Computed values

GaBAsP [#160] was studied in r2SCAN+rVV10, where its atomic volume equals 17 Å^3/atom.